cubic Ra2CmRuO6 (space group Fm-3m) by DFT-r2SCAN => electron density of states mass 0.84 m_e, effective density of conduction states at 300 K 1.9e+19 per cm³, distance to the next conduction band of its spin 0.92 eV, distance to the conduction bottom of the other spin 2.59 eV, hole mass 0.82 m_e, hole density of states mass 1.9 m_e
monoclinic MgUF5 (space group C2/c) by r2SCAN+U => electron density of states mass 0.35 m_e, effective density of conduction states at 300 K 5.1e+18 per cm³, distance to the next conduction band of its spin 0.54 eV, distance to the conduction bottom of the other spin 0.14 eV, hole mass 44 m_e, hole density of states mass 16 m_e
Li3Ca2IrO6 (space group C2/m) by DFT-r2SCAN => electron density of states mass 7.5 m_e, effective density of conduction states at 300 K 5.2e+20 per cm³, distance to the next conduction band of its spin 0.02 eV, distance to the conduction bottom of the other spin 2.43 eV, hole mass 14 m_e, hole density of states mass 11 m_e
SrCuCmSe3 (space group Cmcm) by r2SCAN+rVV10 => electron density of states mass 0.78 m_e, effective density of conduction states at 300 K 1.7e+19 per cm³, distance to the next conduction band of its spin 0.30 eV, hole mass 1.2 m_e, hole density of states mass 1.6 m_e, effective density of valence states at 300 K 5.3e+19 per cm³